DFT results

Compound; Space group; Case; Method; Remark; Mean electron mass [electron masses]
SnSiO4; F-43m; -; PBE+U; -; 0.47
La5YO9; R3; +3.6% biaxial strain in the (0001) plane; LDA; -; 1.14
TiGeSiO6; P2; -2% uniaxial strain along [010]; PBEsol; -; 2.82
B2O3; R-3c; (0001)-plane biaxial strain: +3%, cell clamped out of plane; r2SCAN+rVV10; -; 0.62
orthorhombic PbCl2; -; ε_biax = +1.5% in the (010) plane; LDA; doubtful; 0.87
Ba3Pb2O7; I4/mmm; -; LAK; -; 0.34
GeTiO4; Cmmm; -; PBEsol; -; 0.56
CaZn2P2; P-3m1; ε_biax = -1% in the (0001) plane; PBEsol+D3(BJ); -; 0.33
Cd2Bi2S4IBr; Cm; ε_biax = +1.2% in the (001) plane; r²SCAN; -; 0.35
LaBiGa2O6; P-3m1; -; MS2; -; 0.53
ZnSiO3; Imm2; started as Imm2; r²SCAN; -; 0.36
Sc2BiO4Br; P4/mmm; -; PBEsol; -; 0.85